Computed values

Formula, Symmetry, Case, Functional, Result
orthorhombic In2CuVS4, Amm2, -, PBEsol+DMFT, largest screened d-shell local moment in the paramagnetic phase 1.966 μB; largest unscreened (instantaneous) d-shell local moment 2.456 μB
rhombohedral Hf3MoSe6, R-3, -, PBEsol+DMFT, largest screened d-shell local moment in the paramagnetic phase 1.129 μB; largest unscreened (instantaneous) d-shell local moment 1.962 μB; QP mass enhancement 1.998
triclinic CuAs2O6, P-1, "uniaxial ε_[010] = -2.4%, ε_⊥ = 0", PBEsol+DMFT, largest screened d-shell local moment in the paramagnetic phase 0.838 μB; largest unscreened (instantaneous) d-shell local moment 0.932 μB
FeCu7, I4/mmm, -, PBEsol+DMFT, largest screened d-shell local moment in the paramagnetic phase 2.354 μB; largest unscreened (instantaneous) d-shell local moment 2.575 μB
monoclinic WMo2TaO8, P2/m, +3.38% [100]/[001] shear strain, PBEsol+DMFT, largest screened d-shell local moment in the paramagnetic phase 0.516 μB; largest unscreened (instantaneous) d-shell local moment 1.751 μB; QP mass enhancement 1.460
tetragonal VMnAl2, P4/mmm, -, PBEsol+DMFT, largest screened d-shell local moment in the paramagnetic phase 2.307 μB; largest unscreened (instantaneous) d-shell local moment 2.781 μB
monoclinic YZrFe2CGe2, Cm, -, PBEsol+DMFT, largest screened d-shell local moment in the paramagnetic phase 0.211 μB; largest unscreened (instantaneous) d-shell local moment 1.742 μB; QP mass enhancement 1.228
orthorhombic ZrTiAs2Se2, Imm2, -, PBEsol+DMFT, largest screened d-shell local moment in the paramagnetic phase 0.079 μB; largest unscreened (instantaneous) d-shell local moment 1.563 μB; QP mass enhancement 1.051